Calculated properties

Crystal  Space group  Method  Result  lab value
Ag₄MoO₄ (silver molybdenum oxide)  F4̄3m  r2SCAN  mass per unit volume 5.58 g/cm^3; ΔE vs. competing phases 86 meV atom⁻¹; atomization energy per atom 4.10 eV per atom  -
YFe₂O₄ (yttrium iron oxide)  P2₁/m  r²SCAN+U  mass per unit volume 4.97 g/cm^3  -
BaLaSc₂O₅ (barium lanthanum scandium oxide)  P4/mmm  PBE  mass per unit volume 5.49 g/cm^3; ΔE vs. competing phases 18 meV atom⁻¹; atomization energy per atom 6.55 eV per atom; total DOS at the Fermi energy 0.21 per eV per atom  -
LaYCoMnO₆  P1̄  r2SCAN  mass per unit volume 6.39 g/cm^3; atomization energy per atom 6.12 eV per atom  -
Sr₂MgCoO₆ (strontium magnesium cobalt oxide)  Fm3̄m  r2SCAN  mass per unit volume 5.16 g/cm^3; atomization energy per atom 4.88 eV per atom; total DOS at the Fermi energy 0.49 per eV per atom  -
V2Ni3Be  P63/mmc  r2SCAN  mass per unit volume 7.17 g/cm^3; ΔE vs. competing phases 61 meV atom⁻¹; atomization energy per atom 4.75 eV per atom; total DOS at the Fermi energy 0.79 per eV per atom  -
RbBiTi₂O₆ (rubidium bismuth titanium oxide)  Imm2  r²SCAN+rVV10  mass per unit volume 6.31 g/cm^3; atomization energy per atom 5.70 eV per atom  -
NaLi₂AlH₆ (sodium lithium aluminum hydride)  R3  r2SCAN  mass per unit volume 1.25 g/cm^3; ΔE vs. competing phases 14 meV atom⁻¹; atomization energy per atom 2.49 eV per atom  -
PrRh₂B₂C  I4/mmm  r²SCAN+rVV10  mass per unit volume 8.29 g/cm^3; ΔE vs. competing phases -23 meV atom⁻¹; total DOS at the Fermi energy 0.31 per eV per atom  -
Hf₃Ta₂V₂O₁₃ (hafnium tantalum vanadium oxide)  C2/m  PBE  mass per unit volume 7.68 g/cm^3; ΔE vs. competing phases 107 meV atom⁻¹; atomization energy per atom 7.19 eV per atom; total DOS at the Fermi energy 0.16 per eV per atom  -
Na2Ni3MnO8  C2/m  r2SCAN  mass per unit volume 4.31 g/cm^3; ΔE vs. competing phases 7 meV atom⁻¹; atomization energy per atom 4.49 eV per atom  -
Ba₂LuInSe₅ (barium lutetium indium selenide)  Cmc2₁  r²SCAN+rVV10  mass per unit volume 6.04 g/cm^3; ΔE vs. competing phases -5 meV atom⁻¹; atomization energy per atom 4.70 eV per atom  -
Cs₃Li₂F₅ (cesium lithium fluoride)  I2₁3  r2SCAN  mass per unit volume 4.18 g/cm^3; ΔE vs. competing phases 95 meV atom⁻¹; atomization energy per atom 3.85 eV per atom  -
NaCoF₃ (sodium cobalt fluoride)  R3̄c  r²SCAN+U  mass per unit volume 3.84 g/cm^3; ΔE vs. competing phases 20 meV atom⁻¹  -
CoICl  Cc  r2SCAN  mass per unit volume 3.71 g/cm^3; atomization energy per atom 3.06 eV per atom  -
CoB₂O₃F₂  Cm  r²SCAN+U+rVV10  mass per unit volume 3.58 g/cm^3; ΔE vs. competing phases 11 meV atom⁻¹  -
Mn₂Fe₃Ti₃O₁₂ (manganese iron titanium oxide)  P1  r²SCAN+U  mass per unit volume 4.79 g/cm^3  -
Rb2Se  P-62m  r²SCAN+rVV10  mass per unit volume 3.66 g/cm^3; ΔE vs. competing phases -160 meV atom⁻¹; atomization energy per atom 2.71 eV per atom  Rb2Se (Fm-3m): density 3.22 g/cm³, cohesive energy 2.78 eV per atom (heats of formation)
K₂SnBr₆ (potassium tin bromide)  P2₁  r²SCAN+rVV10  mass per unit volume 3.76 g/cm^3; ΔE vs. competing phases 37 meV atom⁻¹; atomization energy per atom 2.90 eV per atom  K2SnBr6 (phase not stated): density 3.783 g/cm³
AgAuF₈ (silver gold fluoride)  C2  PBE  mass per unit volume 4.63 g/cm^3; ΔE vs. competing phases 24 meV atom⁻¹; atomization energy per atom 2.37 eV per atom  -
Mn₂FeCl₆ (manganese iron chloride)  P4₂/mnm  r²SCAN+U  mass per unit volume 3.11 g/cm^3; ΔE vs. competing phases 20 meV atom⁻¹  -
LaAl2Ge2  I4/mmm  r2SCAN  mass per unit volume 5.45 g/cm^3; atomization energy per atom 4.22 eV per atom; total DOS at the Fermi energy 0.37 per eV per atom  -
GaSiS  R-3m  r²SCAN+rVV10  mass per unit volume 3.37 g/cm^3; ΔE vs. competing phases 27 meV atom⁻¹; atomization energy per atom 4.13 eV per atom  -
MnFe2O2F4  Pbcn  r²SCAN+U+rVV10  mass per unit volume 4.50 g/cm^3; ΔE vs. competing phases -12 meV atom⁻¹  -